First-principles data

## Eu3Al2P4 in C2/c, (110) surface, ending in Eu over P
r²SCAN results
direction-averaged surface stress (tensile positive): 0.4 N/m

## Ga₂GeSe(001) surface in I4̄2d, No. 122, top layer half a plane of Ga, then GeSe
r²SCAN results
direction-averaged surface stress (tensile positive): 0.2 N/m

## Cu2Cr3GeS8 in R-3m, (10-11) surface, ending in half a plane of Cr over Cu
r²SCAN results
direction-averaged surface stress (tensile positive): -0.2 N/m

## anorpiment (As₂S₃), (010) surface, top layer S, then S and As
r²SCAN+rVV10 results
direction-averaged surface stress (tensile positive): -0.2 N/m

## Zn₁₁Gd₃(100) surface in Immm, No. 71, top layer Zn11Gd3, then Zn11Gd3
r²SCAN results
direction-averaged surface stress (tensile positive): 1.6 N/m

## TaZr₅N₆(101̄) surface in C2/m, No. 12, top layer TaZr5N6, then TaZr5N6
r²SCAN results
direction-averaged surface stress (tensile positive): 4.4 N/m

## B2 RhTi(100) surface in Pm3̄m, No. 221, top layer half a plane of Rh, then Ti
r²SCAN results
direction-averaged surface stress (tensile positive): 1.8 N/m

## La₆P₃SeS₂(100) surface in C2/m, No. 12, top layer La₂PS, then La₂PSe
r²SCAN+rVV10 results
direction-averaged surface stress (tensile positive): 1.2 N/m

## Pd₂₁Ge₈(101) surface in I4₁/a, No. 88, top layer Pd, then Pd₂Ge
r²SCAN results
direction-averaged surface stress (tensile positive): 1.9 N/m

## GaFe(112̄0) surface in R3̄m, No. 166, top layer 2 Ga, then Fe₂Ga₂
r²SCAN results
direction-averaged surface stress (tensile positive): 2.7 N/m

## Pd₂EuSi₂(101) surface in I4/mmm, No. 139, top layer half a plane of Eu, then Pd
r²SCAN results
direction-averaged surface stress (tensile positive): 1.0 N/m

## RhSrGe₃(100) surface in I4mm, No. 107, top layer RhSrGe3, then RhSrGe3
r²SCAN results
direction-averaged surface stress (tensile positive): 1.3 N/m

## LaMoO4 in C2/c, (110) surface, ending in La over O
r²SCAN+U results
direction-averaged surface stress (tensile positive): 1.3 N/m

## AlB2-type YbB₂(101̄0) surface, top layer half a plane of Yb, then B
r²SCAN results
direction-averaged surface stress (tensile positive): 1.2 N/m

## InPdMg₂(100) surface in P4/mmm, No. 123, top layer half a plane of Mg, then PdIn
r²SCAN results
direction-averaged surface stress (tensile positive): 1.3 N/m

## Sc₃O(101̄0) surface in P6₃/mcm, No. 193, top layer Sc, then ScO
r²SCAN results
direction-averaged surface stress (tensile positive): 2.0 N/m

## Cu2MgSiTe4 in I-42m, (110) surface, ending in half a plane of Cu over Te
r²SCAN+rVV10 results
direction-averaged surface stress (tensile positive): 0.3 N/m

## Ba₂SiTe₂S₂(104̄) surface in P2₁/m, No. 11, top layer Ba₀.₅Te₀.₅ (out of Ba₂SiTe₂S₂), then half a plane of Ba₂SiTe₂S₂, Ba₁.₅SiTe₁.₅S₂ (out of Ba₂SiTe₂S₂) and Ba₂SiTe₂S₂
r²SCAN+rVV10 results
direction-averaged surface stress (tensile positive): 0.2 N/m

## DyCrO4 in I41/amd, (110) surface, ending in 2 O over DyCr
r²SCAN results
direction-averaged surface stress (tensile positive): 1.4 N/m

## Mn₂ZnF₆(100) surface in P4₂/mnm, No. 136, top layer 3 F, then ZnMn₂
r²SCAN+U results
direction-averaged surface stress (tensile positive): 0.7 N/m

## Pr₅B₂C₅(001) surface in P4/ncc, No. 130, top layer Pr₄C, then 4 C
r²SCAN results
direction-averaged surface stress (tensile positive): 3.0 N/m

## Zn₂GeAs₄(101) surface in Pnma, No. 62, top layer Zn₂As, then As
r²SCAN results
direction-averaged surface stress (tensile positive): -0.1 N/m

## V5Te4 in C2/m, (001) surface, ending in Te over V
r²SCAN results
direction-averaged surface stress (tensile positive): 0.2 N/m

## Cu₂Mg₂Sr₃Sb₄(101̄0) surface in P3̄m1, No. 164, top layer half a plane of Sr, then MgCuSb₂
r²SCAN+rVV10 results
direction-averaged surface stress (tensile positive): -0.3 N/m

## Co₃ScSi₂(0001) surface in P6/mmm, No. 191, top layer half a plane of ScSi₂, then 3 Co
r²SCAN results
direction-averaged surface stress (tensile positive): 1.4 N/m

## Co₆ScGe₆(0001) surface in P6̄2m, No. 189, top layer half a plane of Ge, then Ge
r²SCAN results
direction-averaged surface stress (tensile positive): 1.8 N/m

## Cu₆TlS₄(102) surface in I4/mmm, No. 139, top layer half a plane of Cu, then S
r²SCAN results
direction-averaged surface stress (tensile positive): 0.2 N/m

## GeSe2 in Ibam, (010) surface, ending in Se over Ge
r²SCAN+rVV10 results
direction-averaged surface stress (tensile positive): 0.0 N/m

## Ta₅Si(001) surface in Cmmm, No. 65, top layer half a plane of Ta₂Si, then 3 Ta
r²SCAN results
direction-averaged surface stress (tensile positive): 3.0 N/m

## BaPtAs2 in Cmcm, (001) surface, ending in BaPtAs2 over BaPtAs2
r²SCAN results
direction-averaged surface stress (tensile positive): 0.9 N/m

## B2 PtSc(110) surface in Pm3̄m, No. 221, top layer PtSc, then PtSc
r²SCAN results
direction-averaged surface stress (tensile positive): 2.2 N/m

## Rh₃Te₂(100) surface in Cmcm, No. 63, top layer Rh₃Te₂, then Rh₃Te₂
r²SCAN results
direction-averaged surface stress (tensile positive): 0.5 N/m